Relaxed structures from a DFT study of MoO2(acac)2 adsorbed on Mo(321) precovered with 5.4 CH3 per nm²

They can include metastable forms and reference structures, such as a clean host or a free molecule. Learned potentials proposed many of the starting structures, and made any amorphous part.

A slab (C19H41Mo100O6), relaxed in rev-vdW-DF2 with the first 45 atoms held:
166
Lattice="13.6343 0 0 -5.9991 12.2436 0 0 0 27.5" pbc="T T F"
Mo 0 0 6
Mo 2.363 1.36 6
Mo 4.727 2.721 6
Mo 7.09 4.081 6
Mo 9.453 5.442 6
Mo -1.818 6.802 6
Mo 0.545 8.162 6
Mo 2.909 9.523 6
Mo 5.272 10.883 6
Mo 9.271 0.291 6.841
Mo 11.635 1.652 6.841
Mo 0.364 3.012 6.841
Mo 2.727 4.373 6.841
Mo 5.09 5.733 6.841
Mo 7.453 7.093 6.841
Mo -3.818 8.454 6.841
Mo -1.454 9.814 6.841
Mo 0.909 11.175 6.841
Mo 4.908 0.583 7.683
Mo 7.272 1.943 7.683
Mo 9.635 3.304 7.683
Mo -1.636 4.664 7.683
Mo 0.727 6.025 7.683
Mo 3.09 7.385 7.683
Mo 5.454 8.745 7.683
Mo 7.817 10.106 7.683
Mo -3.454 11.466 7.683
Mo 0.545 0.875 8.525
Mo 2.909 2.235 8.525
Mo 5.272 3.595 8.525
Mo 7.635 4.956 8.525
Mo 9.998 6.316 8.525
Mo -1.272 7.677 8.525
Mo 1.091 9.037 8.525
Mo 3.454 10.397 8.525
Mo 5.817 11.758 8.525
Mo 9.817 1.166 9.366
Mo 12.18 2.526 9.366
Mo 0.909 3.887 9.366
Mo 3.272 5.247 9.366
Mo 5.636 6.608 9.366
Mo 7.999 7.968 9.366
Mo -3.272 9.328 9.366
Mo -0.909 10.689 9.366
Mo 1.454 12.049 9.366
Mo 3.096 0.116 10.215
Mo 5.457 1.478 10.222
Mo 7.802 2.828 10.239
Mo 10.179 4.196 10.223
Mo -1.093 5.564 10.204
Mo 1.284 6.914 10.222
Mo 3.615 8.273 10.23
Mo 5.999 9.629 10.198
Mo -5.28 10.996 10.21
Mo 12.383 0.406 11.028
Mo 3.489 3.124 11.046
Mo 1.109 1.766 11.067
Mo 5.85 4.482 11.087
Mo 8.188 5.841 11.061
Mo -3.064 7.238 11.066
Mo -0.701 8.586 11.051
Mo 1.645 9.95 11.074
Mo 4 11.289 11.074
Mo 1.446 4.774 11.843
Mo 8.005 0.724 11.912
Mo 10.399 2.045 11.867
Mo -0.908 3.403 11.903
Mo 3.813 6.099 11.924
Mo 6.176 7.463 11.857
Mo 8.537 8.854 11.876
Mo -2.773 10.232 11.888
Mo -0.352 11.607 11.884
Mo 10.756 5.056 12.708
Mo 4.264 9.112 12.715
Mo 6.577 10.492 12.725
Mo 3.672 0.941 12.773
Mo 8.477 3.716 12.799
Mo -0.52 6.401 12.751
Mo -4.737 11.846 12.767
Mo 6.032 2.384 12.867
Mo 1.823 7.8 12.855
Mo 1.598 2.642 13.431
Mo -0.308 9.507 13.425
Mo 3.893 3.98 13.507
Mo 8.775 6.768 13.484
Mo -2.554 8.103 13.488
Mo 4.523 12.117 13.451
Mo 12.869 1.249 13.58
Mo 2.164 10.788 13.604
Mo 6.433 5.348 13.678
Mo 8.588 1.571 14.248
Mo 10.978 2.804 14.348
Mo -0.399 4.287 14.261
Mo 4.298 6.92 14.265
Mo 6.753 8.259 14.295
Mo -2.21 11.134 14.345
Mo 6.196 0.134 14.364
Mo 1.905 5.494 14.45
Mo -4.654 9.716 14.383
O 5.599 3.614 14.575
H 1.72 7.928 14.914
C 1.281 8.991 14.882
O 6.076 6.696 15.406
C -3.594 7.501 15.437
H 0.285 8.848 15.394
C 3.709 10.967 15.374
H 4.739 11.412 15.456
H 1.902 9.555 15.598
H 3.911 9.911 15.629
H 9.456 6.567 15.659
C 12.303 1.298 15.801
H -2.551 7.268 15.75
H 12.321 0.223 16.046
C 7.146 1.341 16.035
H 7.762 2.29 16.049
C -1.862 4.314 16.006
H 10.655 4.321 16.042
Mo 4.992 5.021 16.028
O 3.266 6.221 16.042
C -3.805 11.118 16.041
H -1.622 5.395 16.083
H -3.975 8.266 16.142
H 6.197 9.305 16.118
C 7.31 9.483 16.131
H -4.77 11.639 16.097
H -3.11 11.999 16.06
H 11.32 1.64 16.235
C -0.744 11.35 16.211
H 3.131 11.442 16.185
H 6.152 1.759 16.284
H -1.321 10.403 16.338
H 1.82 1.589 16.436
H -0.548 1.804 16.381
H 7.353 10.546 16.393
H 0.294 11.039 16.435
C 1.947 5.975 16.535
C 1.677 4.557 16.734
O 6.766 4.315 16.826
H 7.497 0.727 16.881
O 3.868 3.535 16.884
H -1.495 3.798 16.909
C 2.578 3.498 16.991
H 7.697 8.879 16.97
H -3.622 10.569 16.981
H -1.072 12.051 16.995
H 0.651 4.354 17.057
H 9.154 3.563 17.195
H 1.646 8.008 17.209
C 2.025 2.155 17.364
C 1.433 6.98 17.523
H 0.344 6.868 17.636
C 7.469 4.74 17.816
O 4.905 6.066 17.83
H 2.77 1.591 17.94
H 1.086 2.227 17.93
C 8.705 3.942 18.122
H 1.903 6.814 18.509
C 7.123 5.824 18.636
C 5.854 6.407 18.629
H 8.426 3.065 18.731
H 9.443 4.531 18.683
H 5.271 8.412 19.061
H 7.833 6.136 19.4
C 5.493 7.484 19.613
H 4.577 7.203 20.154
H 6.298 7.679 20.331

A slab (C19H41Mo100O6), relaxed in rev-vdW-DF2 with the first 45 atoms held:
166
Lattice="13.6343 0 0 -5.9991 12.2436 0 0 0 27.5" pbc="T T F"
Mo 0 0 6
Mo 2.363 1.36 6
Mo 4.727 2.721 6
Mo 7.09 4.081 6
Mo 9.453 5.442 6
Mo -1.818 6.802 6
Mo 0.545 8.162 6
Mo 2.909 9.523 6
Mo 5.272 10.883 6
Mo 9.271 0.291 6.841
Mo 11.635 1.652 6.841
Mo 0.364 3.012 6.841
Mo 2.727 4.373 6.841
Mo 5.09 5.733 6.841
Mo 7.453 7.093 6.841
Mo -3.818 8.454 6.841
Mo -1.454 9.814 6.841
Mo 0.909 11.175 6.841
Mo 4.908 0.583 7.683
Mo 7.272 1.943 7.683
Mo 9.635 3.304 7.683
Mo -1.636 4.664 7.683
Mo 0.727 6.025 7.683
Mo 3.09 7.385 7.683
Mo 5.454 8.745 7.683
Mo 7.817 10.106 7.683
Mo -3.454 11.466 7.683
Mo 0.545 0.875 8.525
Mo 2.909 2.235 8.525
Mo 5.272 3.595 8.525
Mo 7.635 4.956 8.525
Mo 9.998 6.316 8.525
Mo -1.272 7.677 8.525
Mo 1.091 9.037 8.525
Mo 3.454 10.397 8.525
Mo 5.817 11.758 8.525
Mo 9.817 1.166 9.366
Mo 12.18 2.526 9.366
Mo 0.909 3.887 9.366
Mo 3.272 5.247 9.366
Mo 5.636 6.608 9.366
Mo 7.999 7.968 9.366
Mo -3.272 9.328 9.366
Mo -0.909 10.689 9.366
Mo 1.454 12.049 9.366
Mo 3.086 0.112 10.234
Mo 5.436 1.467 10.231
Mo 7.823 2.826 10.208
Mo 10.162 4.201 10.212
Mo -1.094 5.551 10.198
Mo 1.274 6.926 10.212
Mo 3.634 8.293 10.221
Mo 6.012 9.642 10.211
Mo -5.274 10.997 10.247
Mo 5.824 4.491 11.02
Mo -0.713 8.574 11.016
Mo 12.4 0.416 11.077
Mo 1.119 1.777 11.088
Mo 3.466 3.143 11.061
Mo 8.192 5.854 11.061
Mo -3.091 7.225 11.067
Mo 1.666 9.938 11.062
Mo 4.054 11.311 11.089
Mo -0.921 3.437 11.825
Mo 6.187 7.489 11.842
Mo 7.986 0.679 11.873
Mo 10.369 2.027 11.922
Mo 1.446 4.798 11.888
Mo 3.82 6.157 11.883
Mo 8.523 8.83 11.915
Mo -2.712 10.223 11.916
Mo -0.387 11.555 11.876
Mo 6.063 2.328 12.709
Mo 8.355 3.659 12.717
Mo 10.739 4.995 12.723
Mo -0.55 6.428 12.714
Mo 1.82 7.777 12.769
Mo 4.243 9.12 12.75
Mo -4.617 11.867 12.789
Mo 3.716 0.973 12.871
Mo 6.592 10.498 12.852
Mo 4.014 3.996 13.434
Mo 2.224 10.813 13.43
Mo 1.573 2.728 13.47
Mo 6.319 5.359 13.467
Mo -2.529 8.007 13.473
Mo -0.22 9.435 13.503
Mo 12.926 1.326 13.585
Mo 8.709 6.67 13.595
Mo 4.464 12.185 13.557
Mo 6.251 0.052 14.298
Mo 10.916 2.922 14.275
Mo -0.34 4.282 14.31
Mo 1.918 5.692 14.336
Mo 4.287 6.946 14.254
Mo -4.479 9.722 14.313
Mo 8.482 1.592 14.38
Mo 6.675 8.255 14.406
Mo -2.183 10.971 14.477
O 6.32 11.787 14.489
C 3.298 2.331 14.873
H 3.755 1.304 15.025
C 10.255 6.83 15.336
H 4.007 3.033 15.399
H -2.339 7.27 15.423
H 2.37 2.308 15.499
H 6.692 4.985 15.511
C 7.431 5.848 15.47
H 10.443 5.766 15.553
H 0.247 9.394 15.573
C -0.253 10.414 15.696
H -0.402 1.594 15.765
C -1.075 2.488 15.801
H 8.364 5.394 15.831
C 0.301 5.686 16.034
H 0.61 6.753 16.048
Mo 7.081 10.54 16.014
H 0.62 11.069 15.987
H 5.76 1.084 16.108
C 6.826 1.461 16.057
H 6.69 2.551 16.113
C 9.421 2.816 16.082
H -0.813 5.754 16.056
H 10.222 3.61 16.152
C 3.328 6.28 16.195
H 7.086 6.546 16.25
H 9.673 7.282 16.151
O 6.502 8.719 16.239
H -0.413 3.26 16.276
H 8.517 3.392 16.319
O -4.665 9.696 16.311
H 2.707 9.812 16.286
H 4.421 6.252 16.434
O 5.075 10.995 16.431
O 0.512 0.003 16.517
C -3.342 10.18 16.476
H 11.842 2.228 16.599
H 2.96 5.308 16.577
H -0.799 10.304 16.639
H 2.885 7.084 16.808
C -3.207 11.602 16.78
C 1.713 0.232 16.948
H 9.631 2.121 16.915
H 2.575 11.462 16.916
H 7.293 1.106 16.992
H 0.629 5.208 16.972
H -2.028 8.454 16.986
C 2.915 10.447 17.171
H -2.296 11.892 17.31
H 1.311 2.323 17.363
C 4.395 10.458 17.39
C -2.623 9.246 17.457
C 1.877 1.478 17.779
H 2.932 1.761 17.892
H 2.356 10.067 18.035
H -3.391 8.768 18.084
H -1.965 9.816 18.128
O 7.23 10.385 18.133
C 4.935 9.93 18.566
H 1.459 1.278 18.781
C 6.295 10.003 18.913
H 4.24 9.542 19.309
H 7.461 8.814 20.246
C 6.738 9.642 20.306
H 7.264 10.497 20.755
H 5.901 9.35 20.95

A slab (C19H41Mo100O6), relaxed in rev-vdW-DF2 with the first 45 atoms held:
166
Lattice="13.6343 0 0 -5.9991 12.2436 0 0 0 27.5" pbc="T T F"
Mo 0 0 6
Mo 2.363 1.36 6
Mo 4.727 2.721 6
Mo 7.09 4.081 6
Mo 9.453 5.442 6
Mo -1.818 6.802 6
Mo 0.545 8.162 6
Mo 2.909 9.523 6
Mo 5.272 10.883 6
Mo 9.271 0.291 6.841
Mo 11.635 1.652 6.841
Mo 0.364 3.012 6.841
Mo 2.727 4.373 6.841
Mo 5.09 5.733 6.841
Mo 7.453 7.093 6.841
Mo -3.818 8.454 6.841
Mo -1.454 9.814 6.841
Mo 0.909 11.175 6.841
Mo 4.908 0.583 7.683
Mo 7.272 1.943 7.683
Mo 9.635 3.304 7.683
Mo -1.636 4.664 7.683
Mo 0.727 6.025 7.683
Mo 3.09 7.385 7.683
Mo 5.454 8.745 7.683
Mo 7.817 10.106 7.683
Mo -3.454 11.466 7.683
Mo 0.545 0.875 8.525
Mo 2.909 2.235 8.525
Mo 5.272 3.595 8.525
Mo 7.635 4.956 8.525
Mo 9.998 6.316 8.525
Mo -1.272 7.677 8.525
Mo 1.091 9.037 8.525
Mo 3.454 10.397 8.525
Mo 5.817 11.758 8.525
Mo 9.817 1.166 9.366
Mo 12.18 2.526 9.366
Mo 0.909 3.887 9.366
Mo 3.272 5.247 9.366
Mo 5.636 6.608 9.366
Mo 7.999 7.968 9.366
Mo -3.272 9.328 9.366
Mo -0.909 10.689 9.366
Mo 1.454 12.049 9.366
Mo 3.083 0.109 10.211
Mo 5.437 1.462 10.232
Mo 7.809 2.824 10.217
Mo 10.185 4.196 10.227
Mo -1.09 5.553 10.219
Mo 1.263 6.907 10.223
Mo 3.617 8.284 10.2
Mo 5.978 9.636 10.21
Mo -5.275 11 10.201
Mo 1.123 1.784 11.037
Mo 1.637 9.942 11.04
Mo 12.359 0.424 11.053
Mo 3.48 3.117 11.065
Mo 5.852 4.481 11.061
Mo 8.194 5.863 11.076
Mo -3.059 7.22 11.089
Mo -0.715 8.583 11.082
Mo 3.989 11.313 11.066
Mo 3.857 6.111 11.835
Mo 7.977 0.69 11.899
Mo 10.37 2.05 11.892
Mo -0.899 3.418 11.904
Mo 1.46 4.777 11.892
Mo 6.142 7.491 11.864
Mo 8.526 8.87 11.864
Mo -2.735 10.221 11.893
Mo -0.391 11.592 11.889
Mo 1.907 7.757 12.741
Mo 4.179 9.121 12.729
Mo 6.514 10.475 12.69
Mo -4.759 11.807 12.715
Mo 3.622 0.946 12.835
Mo 5.999 2.339 12.821
Mo 8.403 3.695 12.76
Mo 10.835 5.053 12.833
Mo -0.453 6.395 12.828
Mo 12.912 1.252 13.439
Mo 3.951 4.037 13.442
Mo 1.576 2.556 13.514
Mo 8.559 6.793 13.492
Mo -2.599 8.059 13.532
Mo -0.19 9.412 13.459
Mo 2.146 10.815 13.498
Mo 4.48 12.149 13.582
Mo 6.382 5.303 13.714
Mo 2.112 5.624 14.235
Mo 4.408 7.019 14.307
Mo 6.648 8.389 14.343
Mo -4.65 9.712 14.303
Mo 6.122 0.206 14.385
Mo 8.518 1.675 14.353
Mo 10.965 2.901 14.389
Mo -0.183 4.172 14.441
Mo -2.271 10.991 14.36
O 10.219 6.238 14.53
H -0.361 6.671 14.926
C -0.879 7.68 14.93
C 2.85 1.127 15.003
C 5.583 3.33 15.099
Mo 9.009 4.654 15.143
H 1.827 1.58 15.284
H 4.473 3.482 15.329
C 11.918 0.698 15.401
H -0.079 8.352 15.358
H 2.629 0.142 15.521
C 3.279 11.36 15.483
H 13.021 0.68 15.604
H 3.584 1.637 15.626
H 2.438 10.6 15.574
H 5.609 11.906 15.612
H -1.646 7.555 15.72
O 7.115 1.437 15.8
C 5.844 1.984 15.806
O 9.5 2.726 15.755
C 6.231 4.516 15.845
H 4.122 10.822 15.939
C 7.403 9.893 15.973
H 6.361 10.237 15.986
H 7.973 10.854 15.96
O -1.391 3.649 16.088
H 11.448 1.312 16.189
C 1.001 5.167 16.205
C 5.012 8.151 16.16
H -3.976 8.939 16.227
C -3.292 9.829 16.191
C -0.772 11.176 16.167
H 2.993 12.159 16.192
H 1.742 6.027 16.278
H 4.656 9.176 16.307
O 7.474 4.26 16.351
H -0.562 10.124 16.398
H 0.224 11.648 16.366
H 4.141 7.512 16.469
H -2.344 9.392 16.511
H 4.355 5.329 16.63
H 0.121 5.574 16.731
H 1.445 4.37 16.821
H 5.791 7.932 16.904
H 7.62 9.38 16.924
H -1.442 11.575 16.942
H 0.508 2.26 16.988
C 5.388 5.124 16.953
O 10.062 5.171 16.966
H -3.644 10.512 16.982
C 5.336 1.952 17.244
H 4.323 2.365 17.349
H 5.851 6.051 17.306
C -1.353 3.287 17.354
H 5.342 0.938 17.655
C -0.159 2.496 17.827
H 5.348 4.44 17.816
H 6.024 2.553 17.862
C 10.182 4.48 18.028
C 11.261 3.582 18.245
H -0.493 1.554 18.29
H 0.407 3.054 18.589
H 8.197 4.233 18.683
C 9.134 4.652 19.088
H 11.34 3.131 19.236
H 8.951 5.723 19.261
H 9.388 4.154 20.032

A slab (C19H41Mo100O6), relaxed in rev-vdW-DF2 with the first 45 atoms held:
166
Lattice="13.6343 0 0 -5.9991 12.2436 0 0 0 27.5" pbc="T T F"
Mo 0 0 6
Mo 2.363 1.36 6
Mo 4.727 2.721 6
Mo 7.09 4.081 6
Mo 9.453 5.442 6
Mo -1.818 6.802 6
Mo 0.545 8.162 6
Mo 2.909 9.523 6
Mo 5.272 10.883 6
Mo 9.271 0.291 6.841
Mo 11.635 1.652 6.841
Mo 0.364 3.012 6.841
Mo 2.727 4.373 6.841
Mo 5.09 5.733 6.841
Mo 7.453 7.093 6.841
Mo -3.818 8.454 6.841
Mo -1.454 9.814 6.841
Mo 0.909 11.175 6.841
Mo 4.908 0.583 7.683
Mo 7.272 1.943 7.683
Mo 9.635 3.304 7.683
Mo -1.636 4.664 7.683
Mo 0.727 6.025 7.683
Mo 3.09 7.385 7.683
Mo 5.454 8.745 7.683
Mo 7.817 10.106 7.683
Mo -3.454 11.466 7.683
Mo 0.545 0.875 8.525
Mo 2.909 2.235 8.525
Mo 5.272 3.595 8.525
Mo 7.635 4.956 8.525
Mo 9.998 6.316 8.525
Mo -1.272 7.677 8.525
Mo 1.091 9.037 8.525
Mo 3.454 10.397 8.525
Mo 5.817 11.758 8.525
Mo 9.817 1.166 9.366
Mo 12.18 2.526 9.366
Mo 0.909 3.887 9.366
Mo 3.272 5.247 9.366
Mo 5.636 6.608 9.366
Mo 7.999 7.968 9.366
Mo -3.272 9.328 9.366
Mo -0.909 10.689 9.366
Mo 1.454 12.049 9.366
Mo 3.077 0.111 10.223
Mo 5.447 1.47 10.223
Mo 7.811 2.819 10.211
Mo 10.199 4.19 10.227
Mo -1.091 5.555 10.228
Mo 1.268 6.911 10.227
Mo 3.616 8.285 10.209
Mo 5.973 9.639 10.214
Mo -5.287 10.994 10.198
Mo 1.1 1.783 11.013
Mo 1.643 9.945 11.038
Mo 12.362 0.42 11.066
Mo 3.461 3.118 11.07
Mo 5.842 4.477 11.052
Mo 8.194 5.847 11.053
Mo -3.058 7.223 11.074
Mo -0.715 8.584 11.084
Mo 3.998 11.315 11.068
Mo 8.524 8.866 11.841
Mo 7.979 0.688 11.909
Mo 10.378 2.05 11.901
Mo -0.875 3.412 11.902
Mo 1.451 4.79 11.899
Mo 3.855 6.119 11.858
Mo 6.139 7.489 11.87
Mo -2.753 10.207 11.873
Mo -0.39 11.589 11.885
Mo 3.634 0.917 12.75
Mo 8.397 3.678 12.742
Mo 4.185 9.134 12.732
Mo 6.548 10.446 12.726
Mo -4.746 11.849 12.716
Mo 5.991 2.328 12.811
Mo 10.848 5.05 12.833
Mo -0.456 6.415 12.822
Mo 1.905 7.77 12.761
Mo 12.938 1.236 13.45
Mo 3.933 4.027 13.446
Mo 8.585 6.745 13.418
Mo -0.184 9.443 13.444
Mo 2.152 10.825 13.497
Mo 1.609 2.607 13.619
Mo -2.637 8.09 13.559
Mo 4.521 12.166 13.601
Mo 6.388 5.277 13.669
Mo 2.09 5.669 14.248
Mo 4.412 6.992 14.342
Mo 6.667 8.358 14.312
Mo -4.594 9.652 14.332
Mo -2.287 11.035 14.322
Mo 6.051 0.218 14.406
Mo 8.528 1.642 14.364
Mo 10.96 2.976 14.372
Mo -0.193 4.181 14.456
O 10.211 6.226 14.518
C -0.914 7.767 14.945
H -0.45 6.744 14.977
C 5.568 3.348 15.111
Mo 8.949 4.648 15.119
H 4.465 3.492 15.347
C 12.011 0.317 15.395
H -0.101 8.43 15.361
H 13.074 0.694 15.482
C 3.282 11.457 15.484
H 3.189 1.556 15.644
H 2.451 10.684 15.573
C 2.258 2.141 15.68
O 9.509 2.732 15.735
H -1.706 7.726 15.728
H 6.116 11.506 15.7
O 7.097 1.424 15.794
C 5.827 1.99 15.803
C 6.235 4.538 15.81
C 5.024 8.437 16.006
H 3.915 8.572 15.997
H 5.405 9.478 15.991
C -3.898 11.007 16.014
H 4.129 10.954 15.969
H -4.989 11.231 16.004
H 1.487 1.513 16.15
O -1.413 3.54 16.11
H -3.448 12.015 16.079
H 8.96 0.012 16.181
H 11.44 0.858 16.169
C 0.873 5.304 16.193
H 1.548 6.219 16.234
C 8.089 8.569 16.167
C -0.956 11.193 16.182
H 2.435 3.018 16.321
H 7.583 7.583 16.289
H -1.127 10.112 16.347
O 7.453 4.268 16.374
H 4.404 5.622 16.396
H 9.145 8.312 16.386
H 0.138 11.306 16.37
H -0.042 5.676 16.683
C 5.372 5.275 16.823
H 1.347 4.574 16.867
O 10.011 5.255 16.92
H -3.654 10.465 16.941
H 5.308 7.987 16.966
H 7.718 9.245 16.954
H -1.493 11.739 16.967
C 5.346 1.973 17.248
H 5.921 6.137 17.22
H 4.287 2.239 17.352
C -1.468 3.261 17.404
H -0.35 1.431 17.51
H 5.511 0.99 17.704
H 0.621 2.884 17.736
H 5.119 4.617 17.674
H 5.957 2.692 17.82
C -0.352 2.432 17.967
C 10.112 4.607 18.007
C 11.146 3.662 18.251
H 8.141 4.449 18.726
H -0.446 2.324 19.054
C 9.095 4.881 19.077
H 8.937 5.965 19.171
H 11.193 3.258 19.263
H 9.361 4.449 20.049

A slab (C9H27Mo99), relaxed in rev-vdW-DF2 with the first 45 atoms held:
135
Lattice="13.6343 0 0 -5.9991 12.2436 0 0 0 27.5" pbc="T T F"
Mo 0 0 6
Mo 2.363 1.36 6
Mo 4.727 2.721 6
Mo 7.09 4.081 6
Mo 9.453 5.442 6
Mo -1.818 6.802 6
Mo 0.545 8.162 6
Mo 2.909 9.523 6
Mo 5.272 10.883 6
Mo 9.271 0.291 6.841
Mo 11.635 1.652 6.841
Mo 0.364 3.012 6.841
Mo 2.727 4.373 6.841
Mo 5.09 5.733 6.841
Mo 7.453 7.093 6.841
Mo -3.818 8.454 6.841
Mo -1.454 9.814 6.841
Mo 0.909 11.175 6.841
Mo 4.908 0.583 7.683
Mo 7.272 1.943 7.683
Mo 9.635 3.304 7.683
Mo -1.636 4.664 7.683
Mo 0.727 6.025 7.683
Mo 3.09 7.385 7.683
Mo 5.454 8.745 7.683
Mo 7.817 10.106 7.683
Mo -3.454 11.466 7.683
Mo 0.545 0.875 8.525
Mo 2.909 2.235 8.525
Mo 5.272 3.595 8.525
Mo 7.635 4.956 8.525
Mo 9.998 6.316 8.525
Mo -1.272 7.677 8.525
Mo 1.091 9.037 8.525
Mo 3.454 10.397 8.525
Mo 5.817 11.758 8.525
Mo 9.817 1.166 9.366
Mo 12.18 2.526 9.366
Mo 0.909 3.887 9.366
Mo 3.272 5.247 9.366
Mo 5.636 6.608 9.366
Mo 7.999 7.968 9.366
Mo -3.272 9.328 9.366
Mo -0.909 10.689 9.366
Mo 1.454 12.049 9.366
Mo 3.092 0.112 10.206
Mo 5.453 1.479 10.21
Mo 7.823 2.845 10.216
Mo 10.188 4.204 10.227
Mo -1.085 5.558 10.238
Mo 1.259 6.916 10.241
Mo 3.627 8.271 10.216
Mo 5.993 9.632 10.216
Mo -5.275 10.999 10.219
Mo 12.38 0.403 11.04
Mo 1.099 1.777 11.047
Mo 3.478 3.135 11.061
Mo 5.837 4.509 11.067
Mo 8.214 5.865 11.075
Mo -3.057 7.224 11.075
Mo -0.706 8.589 11.08
Mo 1.65 9.937 11.054
Mo 4.026 11.294 11.069
Mo 8.011 0.714 11.89
Mo 10.369 2.059 11.902
Mo -0.914 3.41 11.88
Mo 1.448 4.776 11.937
Mo 3.819 6.114 11.856
Mo 6.168 7.491 11.894
Mo 8.516 8.86 11.875
Mo -2.745 10.221 11.896
Mo -0.346 11.59 11.898
Mo 3.659 0.94 12.733
Mo 4.202 9.106 12.742
Mo -4.732 11.871 12.73
Mo 6.024 2.344 12.761
Mo 8.363 3.724 12.769
Mo 10.772 5.044 12.788
Mo -0.528 6.425 12.842
Mo 1.881 7.743 12.789
Mo 6.565 10.469 12.788
Mo 8.69 6.728 13.441
Mo 12.897 1.293 13.498
Mo 1.655 2.633 13.504
Mo 3.998 3.967 13.51
Mo 6.298 5.378 13.482
Mo -2.647 8.154 13.489
Mo -0.182 9.429 13.475
Mo 2.14 10.766 13.497
Mo 4.519 12.114 13.48
Mo 8.553 1.481 14.223
Mo 6.106 0.139 14.264
Mo 10.89 2.88 14.258
Mo 2.043 5.593 14.273
Mo 4.388 7.012 14.317
Mo -2.261 11.126 14.335
Mo -0.353 4.144 14.374
Mo 6.697 8.358 14.363
Mo -4.581 9.701 14.359
C -0.97 7.772 14.928
H -0.473 6.769 14.989
C 3.083 3.155 15.436
H -0.239 8.466 15.437
C 3.356 11.691 15.43
H 2.337 2.315 15.569
H -1.859 7.702 15.607
H 12.974 1.18 15.684
H 4.057 2.695 15.693
H 2.754 10.775 15.684
C 12.48 2.197 15.754
H 4.373 11.478 15.829
H 2.487 0.013 15.988
C -3.873 11.205 15.996
H -4.979 11.335 15.958
H 8.938 0.257 16.094
C 5.091 8.178 16.116
H 2.841 3.891 16.218
C 0.605 5.135 16.169
H 3.978 8.301 16.154
C 8.127 8.62 16.194
C -0.846 11.73 16.195
H -0.429 2.809 16.331
H 1.34 5.998 16.263
H 5.457 9.209 16.294
H 11.614 2.033 16.435
H 7.749 7.587 16.353
H 9.223 8.501 16.361
H 0.238 11.607 16.442
H -0.326 5.578 16.571
H -1.296 10.787 16.563
H 4.761 0.315 16.809
H 0.959 4.386 16.894
H 5.395 7.544 16.965
H 7.725 9.264 16.992
H -3.608 10.748 16.963
